{"compound": "thermal ALD of Ir on Ir(111) from Ir(CH2CHCH2)(CO)3, then H2O2", "system": "doses: 10 Pa for 2 s then 100 Pa for 10 s, with 5 s purges", "method": "a mean-field microkinetic model on rev-vdW-DF2 (worse than guessing on published processes)", "remark": "this model missed its lab check; the model has no sink for the precursor's carbon, so any that stays limits growth; by-products leave only because the model's crowding weakens their binding; self-limited growth; growth that counts as self-limited may still rise with the dose", "net growth per cycle (GPC) of Ir at 200 °C [atoms/nm²]": 13}